Calculated properties

## Al2Ga3P4As (Cm)
PBE results
remark: doubtful: it includes the strain energy of another functional's geometry
formation energy per atom: -0.47 eV atom⁻¹